orthorhombic Na2Si2Se5 in Cmcm, H_i⁰, 36 atoms/cell
functional: PBEsol
maximum host-atom displacement: 0.183 angstrom

monoclinic W2NbS4Se2 in Cm, two-dimensional crystal, number of layers: 2
functional: PBE+D3(BJ)
mean NN distance: 2.444 angstrom
distance between the outermost atomic planes: 9.443 angstrom
average spacing between adjacent layers: 6.066 angstrom

trigonal HfSiC2 in P3m1, V_Si⁰ (site 1 of 3), 36-atom supercell, referenced to the pure elements
functional: PBEsol
remark: doubtful
defect formation energy: 7.06 eV

monoclinic Y3ScHfZrO10 in Cm
functional: SevenNet-0 (machine-learned potential)
K0: 143 GPa

monoclinic LuScSi2O7 in C2, F_O (site 4 of 4), 1 in every 21 substituted
functional: r2SCAN
a-axis lattice constant: 6.681 angstrom
lattice parameter b: 8.816 angstrom
c: 4.651 angstrom
mean dopant–nearest-neighbour distance: 1.676 angstrom
ΔV_atom/V_atom: 1.666 %

monoclinic Ga2AsP in Cm, (010) surface, 11.7 Å thick layer
functional: PET-OMAD-S (machine-learned potential)
E_surf: 0.69 J m-2

orthorhombic Ti4CN3 in Pmmm
functional: PBE
electronic DOS in a window of about ±0.4 eV centered on the Fermi energy: 0.367 states/eV per atom

tetragonal CdZnS2 in P-4m2, O_i⁰, 32-atom supercell, referenced to the pure elements
functional: PBE+D3
remark: doubtful: it includes the strain energy of another functional's geometry
defect formation energy: 0.28 eV

TiTaN2 in P-3m1, (10-10) surface, 10.2 Å film
functional: PBEsol
remark: doubtful: it includes the strain energy of another functional's geometry
E_surf: 2.12 J m-2

GeSi3 in R3m, C substituting for Ge (site 2 of 4), 1 in 12
functional: PBEsol0
calculated widest band gap in the vicinity of the Fermi level: 1.685 eV
calculated E_gap (HOMO-LUMO): 1.685 eV

orthorhombic SiGe7 in Amm2, Al_Ge (site 4 of 5), 1 in every 28 substituted
functional: PET-OMat-S (machine-learned potential)
substitution energy E_sub: 0.20 eV

AuCd-type MoIr, (100) surface, 8.9 Å thick layer
functional: PBE
E_surf: 2.49 J m-2